r2SCAN+rVV10 with HSE06 band edges run on greenockite (CdS), Mo substituting for Cd (Mo_Cd) finished: 0–0 transition energy for hole capture starting from charge state +1 = 1.40 eV, dFC (hole capture, initial charge state +1) = 0.48 eV, average phonon energy ⟨ħω⟩ for hole trapping at a defect of charge +1 = 34 meV, lower bound on the Huang–Rhys factor S for hole capture in charge state +1 = 14.0, classical barrier height Eb for nonradiative h⁺ capture at q = +1 = 0.45 eV, emission bandwidth at 300 K for hole capture by a center of charge +1 = 0.39 eV